Q: What does HSE06+D3 give for CCl<sub>4</sub> (Cmc2<sub>1</sub>) (remark: doubtful)?
A: The hole eff. mass (directional harmonic avg.) is 3.342 m_e.

Task: estimate the rev-vdW-DF2 result for AgCrP<sub>2</sub>S<sub>6</sub> (P2/c) (-1.2% uniaxial strain along [001]) (remark: not the ground state; doubtful).
Answer: hole eff. mass (directional harmonic avg.) 1.942 m_e

Task: estimate the HSE06 result for CaTl<sub>2</sub>Se<sub>2</sub>O<sub>8</sub> (R-3m) (remark: doubtful).
Answer: hole eff. mass (directional harmonic avg.) 2.100 m_e

Task: estimate the r2SCAN+D3(BJ) result for C4H4N8 (P21/c) (remark: doubtful).
Answer: hole eff. mass (directional harmonic avg.) 3.192 m_e

Q: What does PBEsol+D3(BJ) give for LaH<sub>2</sub>I (R-3m)?
A: The hole eff. mass (directional harmonic avg.) is 0.670 m_e, the Hill-averaged shear modulus G<sub>H</sub> is 26.71 GPa, the aggregate Young's modulus Y (VRH) is 65.90 GPa, the stiffness matrix element C11 is 108.9 GPa and the stiffness matrix element C12 is 29.96 GPa.

Task: estimate the rVV10 result for C<sub>14</sub>H<sub>12</sub>N<sub>2</sub>Se<sub>4</sub> (P-1) (at 2 GPa) (remark: doubtful: the gap is so narrow that the bands may be inverted).
Answer: hole eff. mass (directional harmonic avg.) 2.055 m_e

Q: What does SCAN give for KInS2 (C2)?
A: The hole eff. mass (directional harmonic avg.) is 0.929 m_e.

Task: estimate the EV93 result for LaGaH<sub>4</sub>F<sub>2</sub> (I4/mmm) (remark: doubtful).
Answer: hole eff. mass (directional harmonic avg.) 0.613 m_e

Task: estimate the r2SCAN result for AgGaSO (Pc) (P1 order with 50% unlike pairs).
Answer: hole eff. mass (directional harmonic avg.) 1.709 m_e, median optical transition energy E<sub>med</sub> 6.237 eV and E − E(I212121 ordering) 16.61 meV per atom

Q: What does HSE06+D3 give for C<sub>18</sub>H<sub>10</sub>Cl<sub>2</sub>O<sub>2</sub>Se<sub>2</sub> (P-1) (at 1 GPa) (remark: doubtful)?
A: The hole eff. mass (directional harmonic avg.) is 4.646 m_e.

Q: What does LDA (VWN) give for ordered Ga<sub>0.5</sub>Al<sub>0.5</sub>P<sub>0.5</sub>As<sub>0.5</sub> (P3m1)?
A: The hole eff. mass (directional harmonic avg.) is 0.181 m_e.

Q: What does rev-vdW-DF2 give for LaClAt<sub>2</sub> (R3m)?
A: The hole eff. mass (directional harmonic avg.) is 0.480 m_e.

Q: What does r2SCAN+rVV10 give for C<sub>26</sub>H<sub>10</sub>F<sub>4</sub>S<sub>4</sub> (P2<sub>1</sub>/c) (at 1.5 GPa) (remark: doubtful: the k-points may have missed a band edge, or a crossing of bands)?
A: The hole eff. mass (directional harmonic avg.) is 4.183 m_e.

Q: What does r2SCAN+rVV10 give for SrMnCl4 (P2/m) (remark: doubtful)?
A: The hole eff. mass (directional harmonic avg.) is 1.867 m_e.

Q: What does PBEsol give for ordered Sc<sub>0.5</sub>In<sub>0.5</sub>N (Cm) (remark: doubtful)?
A: The hole eff. mass (directional harmonic avg.) is 0.501 m_e.

Q: What does WC give for Ba<sub>2</sub>CrNbO<sub>6</sub> (Fm-3m) (remark: not the ground state; doubtful)?
A: The hole eff. mass (directional harmonic avg.) is 2.762 m_e.

Q: What does mBJ give for HfSiO<sub>4</sub> (Cmmm) (+2.4% biaxial strain in the (010) plane)?
A: The hole eff. mass (directional harmonic avg.) is 1.944 m_e.

Task: estimate the PBEsol result for Pb<sub>6</sub>CdSe<sub>7</sub> (I4/mmm).
Answer: hole eff. mass (directional harmonic avg.) 0.149 m_e

Task: estimate the r2SCAN+D3(BJ)+SOC result for YTaS4 (P2/m).
Answer: hole eff. mass (directional harmonic avg.) 0.593 m_e

Q: What does r2SCAN+D3(BJ) give for C<sub>7</sub>H<sub>3</sub>ClN<sub>2</sub>O<sub>2</sub> (P-1) (remark: doubtful)?
A: The hole eff. mass (directional harmonic avg.) is 3.160 m_e.

Q: What does r2SCAN+D3(BJ) give for C<sub>3</sub>H<sub>6</sub>N<sub>8</sub> (P-1) (at 4 GPa)?
A: The hole eff. mass (directional harmonic avg.) is 2.869 m_e.

Q: What does WC give for Mg<sub>2</sub>PbSnSe<sub>4</sub> (Pmm2)?
A: The hole eff. mass (directional harmonic avg.) is 0.302 m_e.

Task: estimate the r2SCAN+D4 result for C<sub>16</sub>H<sub>30</sub>Si<sub>2</sub> (P-1) (at 2 GPa).
Answer: hole eff. mass (directional harmonic avg.) 2.553 m_e

Q: What does r2SCAN+rVV10 give for C<sub>4</sub>H<sub>10</sub>N<sub>4</sub>O<sub>2</sub> (P-1) (remark: doubtful)?
A: The hole eff. mass (directional harmonic avg.) is 5.477 m_e.